r2SCAN with a full core hole run on amorphous InZnO_x (In/Zn = 5/1), O atom (neighbours Zn at 1.98 Å (which has 4 O), In at 2.14 Å (5 O), In at 2.15 Å (6 O), In at 2.39 Å (5 O)), sample 3, generated by quenching, no defect introduced, smeared by 1 eV, energy axis anchored to the peak position measured for ZnO (remark: not checked against measurements; a learned potential made the glass) finished: absolute height of the 1st of 4 peaks in the oxygen K-edge absorption spectrum = 0.80 Mb, O K-edge absorption cross section at the 2nd of 4 peaks = 0.82 Mb, O K-edge absorption cross section at the 3rd of 4 peaks = 0.74 Mb, O K-edge NEXAFS peak height (absolute cross section, 4th of 4 peaks) = 0.46 Mb